With HSE06 on r2SCAN geometries, we obtain for an O atom (bonded to 1 In and 2 Ga at 1.81 to 2.18 Å) in low-density amorphous InGaZnO4 (5.53 g/cm³) (defect-free, quenched sample 5) (remark: such values missed their lab check; a learned potential made the glass; the sign means little, as η is near 1) an electric quadrupole coupling constant C_Q of the O-17 nucleus of -4.20 MHz.